DFT results

Crystal	Space group	Functional	Result
Bi3AsTe6	R3m	HSE06 with spin-orbit coupling	HSE06+SOC band gap 0.00 eV
Mg3AlSbO7	I4mm	HSE06 with spin-orbit coupling	HSE06+SOC band gap 3.52 eV; VB-edge spin splitting Δv from HSE06 0.000 meV; Rashba parameter at the valence band maximum (HSE06) 0.00 eV Å; CBM spin splitting (HSE06) 0.000 meV; HSE06 conduction-band-edge Rashba constant 0.01 eV Å; ΔE_valley (VBM, HSE06) 0.000 meV
Ga5As3Te3	Cm	HSE06 with spin-orbit coupling	HSE06+SOC band gap 0.14 eV; VB-edge spin splitting Δv from HSE06 33 meV; linear spin-splitting coefficient at the valence band maximum (HSE06) 1.80 eV Å; Rashba-like share of the spin pattern at the top of the valence band (HSE06 hybrid functional) 78 %; proportion of spin along one axis at the top of the valence band (HSE06 functional) 91 %; HSE06 overall share of valence-band-edge spins along a single axis 86 %
AgCuZnSiTe4	I-4	HSE06 with spin-orbit coupling	HSE06+SOC band gap 1.39 eV; ΔSO (HSE06+SOC) 0.755 eV; VB-edge spin splitting Δv from HSE06 10 meV; linear spin-splitting coefficient at the valence band maximum (HSE06) 0.37 eV Å; Rashba-like share of the spin pattern at the top of the valence band (HSE06 hybrid functional) 0.00 %; proportion of spin along one axis at the top of the valence band (HSE06 functional) 50 %